Relaxed structures from a DFT study of a Si vacancy near the interface of pseudomorphic Ge on Si(001)

They can include metastable forms and reference structures, such as a clean host or a free molecule. Learned potentials proposed many of the starting structures, and made any amorphous part.

A periodic cell (Ge120Si119, charge -4), relaxed in r2SCAN:
239
Lattice="12.174 0 0 0 12.174 0 0 0 33.8162" pbc="T T T"
Ge 7.891 0.602 0.7
Ge 11.543 1.817 0.696
Ge 3.022 3.039 0.699
Ge 6.675 4.256 0.7
Ge 10.326 5.47 0.693
Ge 1.804 6.69 0.694
Ge 5.456 7.91 0.698
Ge 9.105 9.119 0.692
Ge 0.582 10.341 0.693
Ge 4.24 11.56 0.7
Ge 3.639 1.216 2.169
Ge 7.292 2.432 2.17
Ge 10.944 3.648 2.165
Ge 2.422 4.869 2.169
Ge 6.073 6.086 2.169
Ge 9.725 7.299 2.165
Ge 1.203 8.519 2.165
Ge 4.857 9.737 2.171
Ge 8.507 10.949 2.165
Ge 12.159 12.168 2.167
Ge 1.815 0.606 3.629
Ge 5.468 1.825 3.631
Ge 9.121 3.042 3.629
Ge 0.598 4.259 3.629
Ge 4.251 5.478 3.632
Ge 7.902 6.695 3.63
Ge 11.554 7.91 3.627
Ge 3.031 9.129 3.629
Ge 6.686 10.346 3.631
Ge 10.335 11.561 3.628
Ge 6.087 0.002 5.095
Ge 9.737 1.217 5.093
Ge 1.217 2.436 5.093
Ge 4.871 3.654 5.096
Ge 8.522 4.871 5.093
Ge 12.172 6.088 5.093
Ge 3.651 7.306 5.095
Ge 7.305 8.523 5.096
Ge 10.956 9.739 5.093
Ge 2.434 10.958 5.094
Ge 7.916 0.612 6.561
Ge 11.567 1.828 6.558
Ge 3.048 3.044 6.56
Ge 6.701 4.263 6.561
Ge 10.35 5.48 6.56
Ge 1.827 6.696 6.559
Ge 5.481 7.915 6.561
Ge 9.135 9.133 6.56
Ge 0.611 10.349 6.559
Ge 4.264 11.567 6.559
Ge 0.011 0.005 8.024
Ge 3.667 1.221 8.027
Ge 7.318 2.441 8.029
Ge 10.969 3.657 8.025
Ge 2.447 4.873 8.024
Ge 6.1 6.091 8.027
Ge 9.75 7.309 8.026
Ge 1.229 8.526 8.024
Ge 4.883 9.745 8.027
Ge 8.536 10.964 8.027
Ge 1.841 0.613 9.487
Ge 5.495 1.831 9.493
Ge 9.147 3.052 9.493
Ge 0.625 4.264 9.488
Ge 4.276 5.482 9.489
Ge 7.928 6.703 9.493
Ge 11.58 7.919 9.487
Ge 3.058 9.135 9.488
Ge 6.713 10.357 9.489
Ge 10.364 11.575 9.493
Ge 6.117 0.009 10.96
Ge 9.767 1.231 10.961
Ge 1.242 2.441 10.955
Ge 4.894 3.66 10.958
Ge 8.546 4.881 10.96
Ge 0.024 6.094 10.952
Ge 3.676 7.312 10.953
Ge 7.33 8.534 10.956
Ge 10.981 9.749 10.953
Ge 2.458 10.964 10.954
Ge 7.947 0.618 12.428
Ge 11.597 1.843 12.429
Ge 3.07 3.049 12.421
Ge 6.724 4.267 12.425
Ge 10.378 5.491 12.422
Ge 1.852 6.705 12.417
Ge 5.504 7.925 12.416
Ge 9.16 9.145 12.422
Ge 0.634 10.357 12.418
Ge 4.288 11.574 12.418
Ge 0.038 0.011 13.885
Ge 3.69 1.225 13.885
Ge 7.351 2.446 13.895
Ge 10.998 3.676 13.897
Ge 2.464 4.878 13.88
Ge 6.12 6.103 13.88
Ge 9.785 7.323 13.884
Ge 1.254 8.534 13.882
Ge 4.902 9.75 13.884
Ge 8.566 10.968 13.896
Ge 1.865 0.619 15.346
Ge 5.522 1.832 15.346
Ge 4.291 5.494 15.335
Ge 7.955 6.71 15.331
Ge 3.076 9.149 15.348
Ge 6.732 10.36 15.344
Ge 9.185 3.047 15.363
Ge 0.647 4.295 15.364
Ge 11.611 7.936 15.355
Ge 10.4 11.574 15.361
Ge 6.128 0.007 16.82
Ge 9.817 1.224 16.843
Ge 1.25 2.449 16.806
Ge 4.904 3.668 16.797
Ge 8.567 4.892 16.803
Ge 0.065 6.136 16.847
Ge 3.687 7.318 16.809
Ge 7.351 8.531 16.803
Ge 11.03 9.759 16.842
Ge 2.481 10.975 16.825
Si 7.97 0.614 18.216
Si 3.075 3.059 18.197
Si 6.735 4.275 18.198
Si 10.392 5.503 18.215
Si 5.518 7.926 18.199
Si 9.181 9.145 18.207
Si 4.304 11.582 18.235
Si 11.657 1.807 18.272
Si 1.886 6.78 18.28
Si 0.681 10.379 18.273
Si 3.659 1.247 19.569
Si 7.332 2.445 19.552
Si 10.991 3.663 19.556
Si 2.464 4.886 19.551
Si 6.121 6.097 19.555
Si 9.803 7.335 19.577
Si 4.915 9.731 19.569
Si 8.598 10.964 19.574
Si 0.172 0.018 19.692
Si 1.368 8.629 19.697
Si 5.509 1.804 20.895
Si 9.155 3.045 20.907
Si 0.63 4.28 20.912
Si 4.287 5.476 20.913
Si 7.951 6.718 20.913
Si 11.639 7.974 20.941
Si 6.74 10.379 20.898
Si 10.433 11.575 20.935
Si 2.047 0.524 21.134
Si 3.194 9.34 21.134
Si 1.212 2.432 22.239
Si 3.694 7.321 22.244
Si 5.809 12.069 22.247
Si 9.677 1.192 22.269
Si 4.855 3.624 22.252
Si 8.525 4.87 22.26
Si 0.024 6.11 22.268
Si 7.34 8.549 22.266
Si 11.129 9.806 22.335
Si 3.368 11.266 22.952
Si 7.751 0.548 23.537
Si 11.539 1.803 23.605
Si 3.01 3.033 23.624
Si 6.681 4.245 23.602
Si 10.354 5.483 23.61
Si 1.851 6.729 23.619
Si 5.492 7.92 23.629
Si 9.202 9.16 23.601
Si 0.9 10.458 23.626
Si 3.51 1.019 24.742
Si 4.662 9.824 24.743
Si 7.241 2.381 24.93
Si 8.446 10.951 24.936
Si 10.928 3.633 24.956
Si 2.418 4.876 24.957
Si 6.074 6.073 24.958
Si 9.724 7.307 24.962
Si 1.194 8.547 24.975
Si 12.137 12.146 24.973
Si 5.341 1.726 26.176
Si 6.538 10.335 26.185
Si 1.788 0.62 26.302
Si 9.078 3.017 26.293
Si 0.584 4.254 26.314
Si 4.24 5.467 26.319
Si 7.888 6.689 26.312
Si 11.546 7.907 26.317
Si 3.041 9.106 26.301
Si 10.28 11.562 26.296
Si 4.819 3.576 27.599
Si 7.224 8.542 27.609
Si 2.399 10.944 27.643
Si 6.025 12.15 27.605
Si 9.697 1.207 27.669
Si 1.186 2.427 27.676
Si 8.485 4.849 27.659
Si 12.142 6.076 27.675
Si 3.626 7.293 27.677
Si 10.908 9.738 27.66
Si 7.85 0.593 28.992
Si 11.528 1.819 29.028
Si 3.016 3.033 29.021
Si 6.642 4.218 28.988
Si 10.31 5.46 29.026
Si 1.798 6.684 29.033
Si 5.451 7.902 29.024
Si 9.064 9.126 28.993
Si 0.574 10.344 29.013
Si 4.223 11.551 29.007
Si 3.624 1.203 30.381
Si 7.265 2.415 30.374
Si 10.921 3.641 30.393
Si 2.411 4.857 30.391
Si 6.054 6.059 30.364
Si 9.692 7.301 30.367
Si 1.181 8.518 30.382
Si 4.837 9.732 30.381
Si 8.476 10.95 30.368
Si 12.143 12.165 30.385
Si 1.799 0.6 31.748
Si 9.093 3.029 31.747
Si 7.878 6.676 31.736
Si 11.526 7.905 31.738
Si 3.012 9.125 31.747
Si 6.663 10.34 31.747
Si 10.31 11.556 31.737
Si 5.447 1.817 31.75
Si 0.582 4.249 31.75
Si 4.237 5.472 31.751
Si 9.712 1.206 33.103
Si 1.195 2.426 33.108
Si 4.847 3.645 33.108
Si 8.495 4.859 33.102
Si 12.149 6.082 33.1
Si 3.629 7.3 33.104
Si 7.276 8.507 33.096
Si 10.926 9.732 33.098
Si 2.411 10.95 33.107
Si 6.064 12.166 33.107

A periodic cell (Ge120Si119, charge -3, net moment 1 μB), relaxed in r2SCAN:
239
Lattice="12.174 0 0 0 12.174 0 0 0 33.8162" pbc="T T T"
Ge 7.915 0.612 0.697
Ge 11.566 1.828 0.699
Ge 3.043 3.046 0.701
Ge 6.696 4.264 0.698
Ge 10.347 5.48 0.697
Ge 1.827 6.697 0.701
Ge 5.477 7.915 0.699
Ge 9.13 9.131 0.698
Ge 0.608 10.35 0.7
Ge 4.262 11.567 0.7
Ge -0.001 0.002 2.169
Ge 3.652 1.219 2.169
Ge 7.304 2.437 2.167
Ge 10.956 3.654 2.168
Ge 2.435 4.871 2.171
Ge 6.087 6.089 2.168
Ge 9.738 7.305 2.168
Ge 1.216 8.523 2.169
Ge 4.869 9.741 2.169
Ge 8.522 10.959 2.165
Ge 1.826 0.61 3.631
Ge 5.479 1.827 3.63
Ge 9.13 3.045 3.629
Ge 0.608 4.262 3.631
Ge 4.261 5.48 3.631
Ge 7.913 6.697 3.63
Ge 11.564 7.914 3.63
Ge 3.042 9.132 3.631
Ge 6.697 10.349 3.629
Ge 10.347 11.566 3.63
Ge 6.087 0 5.095
Ge 9.737 1.217 5.095
Ge 1.216 2.435 5.095
Ge 4.87 3.652 5.095
Ge 8.521 4.87 5.095
Ge 12.172 6.087 5.095
Ge 3.652 7.305 5.095
Ge 7.304 8.523 5.095
Ge 10.956 9.74 5.095
Ge 2.433 10.957 5.095
Ge 7.913 0.608 6.561
Ge 11.564 1.826 6.559
Ge 3.045 3.043 6.558
Ge 6.696 4.261 6.56
Ge 10.347 5.478 6.56
Ge 1.825 6.696 6.558
Ge 5.479 7.913 6.56
Ge 9.13 9.131 6.56
Ge 0.607 10.348 6.559
Ge 4.261 11.565 6.559
Ge 12.171 0 8.025
Ge 3.652 1.216 8.024
Ge 7.304 2.434 8.025
Ge 10.955 3.652 8.025
Ge 2.434 4.869 8.022
Ge 6.087 6.086 8.025
Ge 9.738 7.304 8.026
Ge 1.216 8.521 8.025
Ge 4.869 9.738 8.024
Ge 8.52 10.955 8.027
Ge 1.825 0.608 9.487
Ge 5.479 1.824 9.489
Ge 9.129 3.043 9.49
Ge 0.609 4.26 9.486
Ge 4.259 5.477 9.486
Ge 7.913 6.694 9.491
Ge 11.564 7.913 9.489
Ge 3.043 9.129 9.488
Ge 6.694 10.345 9.49
Ge 10.346 11.565 9.491
Ge 9.738 1.218 10.956
Ge 1.216 2.434 10.953
Ge 4.867 3.65 10.952
Ge 8.521 4.868 10.959
Ge 0.001 6.085 10.951
Ge 3.651 7.302 10.953
Ge 7.301 8.518 10.958
Ge 10.954 9.738 10.955
Ge 2.433 10.955 10.951
Ge 6.087 12.171 10.955
Ge 7.913 0.605 12.421
Ge 11.566 1.827 12.42
Ge 3.042 3.041 12.417
Ge 6.69 4.258 12.419
Ge 10.353 5.475 12.417
Ge 1.826 6.694 12.417
Ge 5.474 7.907 12.423
Ge 9.128 9.13 12.42
Ge 0.608 10.346 12.417
Ge 4.258 11.563 12.417
Ge 3.646 1.213 13.882
Ge 7.298 2.431 13.883
Ge 10.964 3.654 13.888
Ge 2.434 4.866 13.882
Ge 6.076 6.077 13.89
Ge 9.743 7.302 13.879
Ge 1.219 8.521 13.881
Ge 4.864 9.736 13.882
Ge 8.52 10.954 13.89
Ge 0.002 12.172 13.881
Ge 1.825 0.601 15.349
Ge 5.47 1.82 15.345
Ge 9.132 3.038 15.336
Ge 7.912 6.695 15.332
Ge 11.569 7.913 15.344
Ge 3.041 9.131 15.348
Ge 6.687 10.349 15.347
Ge 10.354 11.559 15.347
Ge 0.617 4.264 15.356
Ge 4.249 5.465 15.36
Ge 9.744 1.215 16.807
Ge 1.217 2.428 16.817
Ge 4.841 3.625 16.831
Ge 8.519 4.867 16.797
Ge 0.022 6.104 16.823
Ge 3.648 7.304 16.817
Ge 7.298 8.515 16.802
Ge 10.982 9.74 16.819
Ge 2.433 10.954 16.825
Ge 6.057 12.167 16.82
Si 7.904 0.605 18.191
Si 11.572 1.805 18.224
Si 6.689 4.253 18.199
Si 10.35 5.481 18.197
Si 5.472 7.926 18.217
Si 9.134 9.13 18.191
Si 3.029 2.981 18.266
Si 1.832 6.742 18.258
Si 0.622 10.35 18.252
Si 4.244 11.555 18.254
Si 10.954 3.651 19.548
Si 6.085 6.084 19.547
Si 8.516 10.954 19.541
Si 0.046 0.014 19.616
Si 7.279 2.421 19.554
Si 2.433 4.865 19.553
Si 9.76 7.314 19.552
Si 4.822 9.714 19.606
Si 3.543 1.129 19.679
Si 1.32 8.589 19.662
Si 5.451 1.784 20.91
Si 9.118 3.037 20.899
Si 0.606 4.256 20.913
Si 4.26 5.478 20.914
Si 7.921 6.702 20.897
Si 11.59 7.951 20.906
Si 6.691 10.347 20.89
Si 10.341 11.565 20.888
Si 3.059 9.361 21.142
Si 1.802 0.355 21.179
Si 1.206 2.392 22.227
Si 4.859 3.632 22.25
Si 0.01 6.105 22.249
Si 3.66 7.346 22.218
Si 9.731 1.212 22.255
Si 8.52 4.871 22.253
Si 7.31 8.528 22.253
Si 11.003 9.782 22.273
Si 6.036 12.131 22.279
Si 0.798 10.526 23.361
Si 4.061 11.415 23.373
Si 7.889 0.598 23.591
Si 11.559 1.841 23.611
Si 3.022 3.018 23.598
Si 6.689 4.254 23.602
Si 10.353 5.492 23.601
Si 1.846 6.729 23.593
Si 5.478 7.91 23.606
Si 9.151 9.146 23.59
Si 3.641 1.109 24.849
Si 1.234 8.649 24.834
Si 2.435 4.875 24.937
Si 4.855 9.782 24.895
Si 0.012 12.147 24.899
Si 7.293 2.423 24.955
Si 10.946 3.663 24.96
Si 6.094 6.087 24.956
Si 9.75 7.324 24.953
Si 8.521 10.959 24.956
Si 11.614 7.96 26.25
Si 1.825 0.607 26.27
Si 5.433 1.795 26.259
Si 9.121 3.046 26.315
Si 0.612 4.271 26.306
Si 4.258 5.479 26.307
Si 7.922 6.702 26.312
Si 3.045 9.145 26.265
Si 6.678 10.345 26.288
Si 10.363 11.573 26.288
Si 6.08 0.001 27.65
Si 1.224 2.429 27.648
Si 4.864 3.632 27.643
Si 0.009 6.12 27.637
Si 3.645 7.321 27.645
Si 10.964 9.746 27.649
Si 2.434 10.961 27.643
Si 9.743 1.215 27.662
Si 8.521 4.875 27.673
Si 7.302 8.532 27.662
Si 7.908 0.612 29.015
Si 11.572 1.83 29.018
Si 3.042 3.044 29.018
Si 6.686 4.256 29.018
Si 10.36 5.494 29.013
Si 1.829 6.705 29.017
Si 5.472 7.918 29.016
Si 9.137 9.133 29.015
Si 0.614 10.355 29.016
Si 4.256 11.566 29.015
Si 0.003 0.003 30.384
Si 3.652 1.218 30.383
Si 7.304 2.436 30.384
Si 10.963 3.661 30.377
Si 2.435 4.874 30.38
Si 6.08 6.088 30.378
Si 9.741 7.31 30.385
Si 1.217 8.528 30.384
Si 4.867 9.743 30.383
Si 8.522 10.959 30.378
Si 5.477 1.828 31.75
Si 9.135 3.05 31.742
Si 0.611 4.264 31.748
Si 4.259 5.482 31.749
Si 7.91 6.697 31.742
Si 6.696 10.349 31.745
Si 10.348 11.57 31.745
Si 1.828 0.611 31.751
Si 11.567 7.917 31.75
Si 3.042 9.134 31.75
Si 6.088 0.001 33.106
Si 9.741 1.222 33.104
Si 1.218 2.438 33.107
Si 4.868 3.655 33.107
Si 8.521 4.873 33.103
Si 0.002 6.09 33.107
Si 3.651 7.307 33.107
Si 7.302 8.522 33.105
Si 10.956 9.743 33.106
Si 2.435 10.959 33.109

A periodic cell (Ge120Si119, charge -3, net moment 1 μB), relaxed in r2SCAN:
239
Lattice="12.174 0 0 0 12.174 0 0 0 33.8162" pbc="T T T"
Ge 7.908 0.631 0.696
Ge 11.559 1.848 0.695
Ge 3.034 3.065 0.697
Ge 6.686 4.281 0.696
Ge 10.337 5.499 0.695
Ge 1.813 6.717 0.696
Ge 5.47 7.932 0.7
Ge 9.124 9.151 0.699
Ge 0.602 10.368 0.699
Ge 4.254 11.585 0.7
Ge 12.167 0.019 2.167
Ge 3.645 1.236 2.168
Ge 7.297 2.452 2.167
Ge 10.948 3.67 2.166
Ge 2.425 4.888 2.167
Ge 6.08 6.103 2.168
Ge 9.732 7.321 2.169
Ge 1.21 8.539 2.17
Ge 4.863 9.756 2.17
Ge 8.516 10.976 2.168
Ge 1.822 0.616 3.63
Ge 5.474 1.833 3.63
Ge 9.126 3.051 3.63
Ge 0.603 4.269 3.629
Ge 4.256 5.486 3.629
Ge 7.909 6.703 3.63
Ge 11.562 7.92 3.631
Ge 3.04 9.137 3.631
Ge 6.693 10.355 3.63
Ge 10.345 11.573 3.63
Ge 6.083 0.003 5.095
Ge 9.735 1.221 5.095
Ge 1.214 2.44 5.093
Ge 4.867 3.657 5.094
Ge 8.519 4.874 5.095
Ge 12.173 6.091 5.096
Ge 3.652 7.308 5.095
Ge 7.303 8.526 5.095
Ge 10.954 9.744 5.096
Ge 2.432 10.961 5.096
Ge 7.912 0.601 6.561
Ge 11.566 1.822 6.558
Ge 3.044 3.038 6.558
Ge 6.696 4.256 6.559
Ge 10.348 5.474 6.559
Ge 1.83 6.689 6.561
Ge 5.481 7.907 6.561
Ge 9.132 9.125 6.561
Ge 0.61 10.341 6.561
Ge 4.261 11.558 6.561
Ge 3.652 1.209 8.024
Ge 7.305 2.426 8.024
Ge 10.959 3.645 8.024
Ge 2.442 4.86 8.027
Ge 6.091 6.078 8.028
Ge 9.743 7.296 8.027
Ge 1.221 8.511 8.027
Ge 4.87 9.729 8.028
Ge 8.52 10.945 8.028
Ge 0.001 12.166 8.024
Ge 1.83 0.59 9.488
Ge 5.481 1.809 9.488
Ge 9.135 3.026 9.486
Ge 0.616 4.243 9.486
Ge 4.271 5.457 9.495
Ge 7.92 6.679 9.492
Ge 11.573 7.893 9.491
Ge 3.049 9.108 9.495
Ge 6.698 10.326 9.496
Ge 10.351 11.549 9.487
Ge 10.964 9.72 10.949
Ge 9.744 1.199 10.953
Ge 1.223 2.416 10.952
Ge 4.883 3.627 10.964
Ge 8.532 4.848 10.955
Ge 0.01 6.062 10.957
Ge 3.658 7.277 10.962
Ge 7.304 8.495 10.964
Ge 2.439 10.936 10.954
Ge 6.088 12.155 10.955
Ge 7.918 0.587 12.415
Ge 11.575 1.796 12.416
Ge 3.051 3.013 12.419
Ge 6.718 4.227 12.429
Ge 10.363 5.44 12.421
Ge 1.836 6.659 12.43
Ge 5.482 7.869 12.435
Ge 9.142 9.105 12.412
Ge 0.616 10.32 12.418
Ge 4.267 11.535 12.42
Ge 3.658 1.186 13.884
Ge 7.337 2.404 13.903
Ge 10.976 3.612 13.893
Ge 2.441 4.824 13.898
Ge 6.085 6.032 13.906
Ge 9.749 7.271 13.868
Ge 1.226 8.491 13.882
Ge 4.873 9.704 13.885
Ge 8.533 10.933 13.871
Ge 0.015 12.147 13.883
Ge 5.489 1.803 15.336
Ge 7.932 6.656 15.334
Ge 11.571 7.872 15.335
Ge 6.71 10.319 15.328
Ge 10.357 11.538 15.335
Ge 1.841 0.567 15.355
Ge 9.177 2.984 15.38
Ge 0.627 4.191 15.371
Ge 4.26 5.401 15.381
Ge 3.047 9.097 15.351
Ge 8.54 4.832 16.806
Ge 0.01 6.042 16.797
Ge 3.652 7.255 16.807
Ge 7.312 8.486 16.788
Ge 10.966 9.708 16.787
Ge 2.446 10.919 16.83
Ge 6.1 12.149 16.783
Ge 9.823 1.161 16.871
Ge 1.242 2.366 16.863
Ge 4.84 3.558 16.874
Si 7.925 0.588 18.189
Si 6.702 4.235 18.199
Si 10.374 5.42 18.217
Si 1.83 6.624 18.213
Si 5.483 7.891 18.191
Si 9.136 9.104 18.19
Si 0.595 10.309 18.214
Si 4.29 11.562 18.21
Si 11.674 1.677 18.342
Si 3.047 2.867 18.345
Si 7.322 2.421 19.545
Si 6.084 6.071 19.541
Si 9.758 7.274 19.545
Si 1.247 8.481 19.532
Si 4.847 9.713 19.528
Si 8.512 10.936 19.541
Si 11.012 3.582 19.572
Si 2.441 4.789 19.57
Si 3.571 0.99 19.78
Si 0.203 12.028 19.775
Si 5.476 1.841 20.879
Si 9.149 3.025 20.903
Si 4.231 5.549 20.904
Si 7.91 6.701 20.893
Si 11.589 7.88 20.898
Si 2.94 9.417 20.881
Si 6.664 10.371 20.887
Si 10.355 11.529 20.874
Si 0.671 4.092 20.965
Si 2.134 11.856 21.597
Si 4.843 3.687 22.242
Si 8.523 4.87 22.245
Si 0.027 6.018 22.236
Si 3.589 7.473 22.178
Si 7.284 8.545 22.237
Si 6.077 0.042 22.262
Si 9.768 1.198 22.253
Si 1.32 2.145 22.264
Si 10.956 9.73 22.258
Si 0.68 10.575 23.373
Si 4.062 11.715 23.375
Si 7.917 0.635 23.596
Si 11.584 1.859 23.612
Si 3.01 3.088 23.607
Si 6.675 4.296 23.592
Si 10.347 5.501 23.598
Si 1.817 6.777 23.57
Si 5.422 7.985 23.567
Si 9.111 9.152 23.594
Si 1.209 8.693 24.81
Si 4.764 9.883 24.813
Si 12.143 0.016 24.941
Si 3.659 1.264 24.936
Si 2.426 4.944 24.932
Si 6.058 6.148 24.927
Si 9.729 7.337 24.945
Si 7.295 2.468 24.951
Si 10.945 3.681 24.954
Si 8.505 10.985 24.953
Si 11.585 8.008 26.235
Si 3.016 9.203 26.242
Si 6.617 10.409 26.237
Si 1.811 0.652 26.28
Si 5.466 1.866 26.312
Si 9.117 3.085 26.312
Si 0.603 4.317 26.295
Si 4.247 5.53 26.302
Si 7.89 6.74 26.294
Si 10.329 11.599 26.315
Si 1.208 2.477 27.649
Si 12.17 6.167 27.622
Si 3.631 7.376 27.628
Si 7.257 8.584 27.623
Si 2.418 11.003 27.645
Si 6.072 0.036 27.66
Si 9.722 1.254 27.669
Si 4.859 3.699 27.662
Si 8.499 4.916 27.662
Si 10.941 9.774 27.659
Si 7.897 0.641 29.026
Si 11.557 1.869 29.017
Si 3.03 3.083 29.019
Si 6.68 4.303 29.029
Si 10.342 5.539 28.996
Si 1.816 6.749 29.003
Si 5.454 7.96 29.007
Si 9.097 9.171 28.998
Si 0.597 10.387 29.016
Si 4.243 11.601 29.017
Si 12.163 0.038 30.381
Si 3.639 1.254 30.382
Si 7.288 2.47 30.386
Si 10.946 3.703 30.368
Si 2.421 4.915 30.372
Si 6.066 6.133 30.379
Si 9.713 7.347 30.372
Si 1.204 8.561 30.382
Si 4.855 9.777 30.384
Si 8.51 10.988 30.384
Si 1.816 0.64 31.749
Si 9.123 3.08 31.739
Si 0.598 4.298 31.741
Si 4.245 5.513 31.745
Si 7.897 6.728 31.745
Si 11.547 7.948 31.739
Si 3.032 9.161 31.75
Si 6.685 10.377 31.749
Si 10.339 11.595 31.746
Si 5.465 1.856 31.751
Si 6.077 0.027 33.108
Si 9.731 1.249 33.1
Si 1.206 2.467 33.101
Si 4.856 3.683 33.104
Si 8.508 4.898 33.102
Si 12.158 6.119 33.1
Si 3.64 7.333 33.108
Si 7.294 8.549 33.108
Si 10.947 9.768 33.106
Si 2.425 10.985 33.108
